Simulation summary

compound	symmetry	system	method	result
V6Mo	R-3	+1.5% biaxial strain in the (0001) plane	MACE-MPA-0 (machine-learned potential)	energy relative to the unstrained cell 2.630 meV/atom; mean in-plane stress, positive in tension 1.968 GPa
CuNi3Al4	Cmmm, No. 65	-	r²SCAN-L	formation energy -0.56 eV/atom
MgGeS2	P63mc	-	rVV10	theoretical smallest direct gap 2.030 eV
NbMoS3Se	P3m1, No. 156	under uniaxial strain of -1.5% in the [11-20] direction	HSEsol	theoretical band gap 0.00 eV